crystal, space group, case, method, remark, result
interstitial Ag in a-SiN:H with 20 at.% H, -, "charge state -1, ground-state site in each structural model, averaged over models", r²SCAN, this method missed its lab check; the glass is a bond-switching model, nearest-neighbour distance from Ag 1.84 angstrom
cubic Nb, Im-3m, "Nb-site Ag impurity at the mixed dislocation (b = 1/2⟨111⟩, character angle 71°), b = 1/2⟨111⟩, line direction ⟨111⟩, slip plane (110), defect spacing of 8.5 Å along the line", PBEsol, -, shortest interatomic distance to Ag in the bulk crystal 2.85 angstrom; Löwdin charge of Ag in the bulk 0.60 e